Hf2Pt3Se5Te5 (space group Cm), As substituting for Se (site 1 of 5), 1 in 10
functional: HSE06+D3(BJ)
density of states within about 0.4 eV of the Fermi level: 0.127 states/eV per atom

CsReCl6(11-20) surface (space group R-3), d_slab = 4.7 Å
functional: PBEsol
net moment: 0.25 μB/atom

La4Ag3Sn(1 0 0) surface (space group I4/mmm), d_slab = 8.1 Å
functional: LDA
remark: doubtful: it includes the strain energy of another functional's geometry
surface energy: 0.90 J/m2

Al8C3N4 (space group R-3m), Ta atom occupying an Al lattice site (next to 3 C), 1-in-24 replacement
functional: r²SCAN+SOC
density of states within about 0.4 eV of the Fermi level: 0.109 states/eV per atom

ordered In0.5Al0.5P(1 1 0) surface (space group I-42d), d_slab = 6.0 Å
functional: GW (G0W0@r²SCAN)
computed band gap: 2.03 eV
measured: In0.5Al0.5P (alloy, F-43m): smallest direct gap = 2.61 eV (film, 6e+17 carriers per cm³, p-type cladding layer in laser structure, photoreflectance)

TaW3S2Se6 (space group P-6m2), neutral Se-on-S antisite, 48-atom supercell, elemental reference states
functional: LDA
remark: doubtful: it includes the strain energy of another functional's geometry
defect formation energy: 0.45 eV

Mg2PdAu4Zn (space group P4/mmm)
functional: HSE06
density of states within about 0.4 eV of the Fermi level: 0.250 states/eV per atom

CsFeGaF6 (space group P312), neutral F-site vacancy, supercell size: 27 atoms
functional: CAM-B3LYP
remark: doubtful
computed widest gap near the Fermi level: 3.110 eV